{"compound": "bare (110) face of tungsten", "system": "reaction HfCp(NMe2)3 → Hf(C5H5)(NMe2)2* + NMe2* (HfCp(NMe2)3 = (cyclopentadienyl)tris(dimethylamido)hafnium) at a full inhibitor layer of 1-octanethiol (bound by OctSH → C8H17S* + ½ H2; 6.1 per nm²), 1.48 nm² surface unit cell, gas-phase pressure of 10 Pa", "method": "transition-state theory on rev-vdW-DF2//r²SCAN+rVV10", "remark": "not checked against measurements; a structure isn't fully relaxed; a surface atom is drawn up, over an unknown barrier; from a constrained structure, not a true saddle; the final products' energy is unknown; with estimated vibrations", "common logarithm of the net per-site reaction rate in s⁻¹ at 150 °C, competition from other reactions ignored": -135.4, "common logarithm of the net per-site reaction rate in s⁻¹ at 250 °C, competition from other reactions ignored": -110.9, "common logarithm of the net per-site reaction rate in s⁻¹ at 350 °C, competition from other reactions ignored": -94.2}